Simulation summary

monolayer Ge2SSe in the SnS structure, Ge and S on top, Ge and Se at the bottom, homogeneous switching at fixed cell, TS geometry by r2SCAN+rVV10 (remark: not checked against measurements) -> shortest germanium–sulfur distance for 5-coordinate germanium 2.35 Å, maximum Ge–S bond length for Ge with coordination number 5 3.31 Å, shortest germanium–selenium distance for 5-coordinate germanium 2.46 Å, maximum Ge–Se bond length for Ge with coordination number 5 3.34 Å